Computed values

Q: What does transition-state theory on rev-vdW-DF2//r2SCAN+rVV10 (no better than guessing on published processes) give for the initial uptake of MoCl5 after the inhibitor benzaldehyde (100 Pa; a layer with a one-molecule gap in each cell wherever it stays) on bare W(110) vs. amorphous Si3N4 (4.3 nm⁻² NH2, 4.3 nm⁻² NH) (precursor pressure of 10 Pa) (remark: this method missed its lab check on sticking probabilities; first steps on ideal surfaces, not a film's selectivity; one patch of a glass that a learned potential made; the limits are for a further step that takes 1 s or no time; the slab has a lower form; this approach missed its lab check on selectivity; uptake on Si3N4 may be too high; uptake on W(110) may be too high)?
A: The lower estimate of log10 of the relative uptake rate, W(110) vs. Si3N4, at T = 550 °C is 0.4 and the upper limit of the common logarithm of the uptake rate on W(110) divided by that on Si3N4, 550 °C is 1.4.